Computed values

We ran r²SCAN on AlGaSb2 (I-42d, no. 122) and found that its B0 is 55 GPa.

When Al2Ti4CO (Pmma, no. 51) is calculated with r²SCAN, the modulus of rigidity (G) is 122 GPa and the E is 290 GPa.

When Ta12MoO33 (C2) is calculated with HSE06, the calculated smallest valence-to-conduction band separation at the same k-point is 4.17 eV, the bandgap calculated with spin–orbit coupling (SOC) is 3.80 eV, the crystal density is 7.32 g/cm³ and the E_hull (compound itself excluded from the hull) is -19 meV per atom.

We ran r²SCAN on Pt2PdCa2 (Immm, no. 71) and found that its magnetization M is 0.00 μ_B/atom.

When SrAl2SiO3N2 (P212121) is calculated with r2SCANh (remark: without LO-TO splitting), the highest optical phonon frequency at Γ is 1020 cm-1.

When SnYLi (P-62m, no. 189) is calculated with r²SCAN, the formation energy per atom is -0.76 eV/atom.

When CuHf(001) (P4/nmm, no. 129) is calculated with r2SCAN+rVV10, the specific surface energy is 2.08 J/m².

We ran r2SCAN+rVV10 on the (001) surface of PbHfS3 (Pnma) and found that its specific surface energy is 0.30 J/m².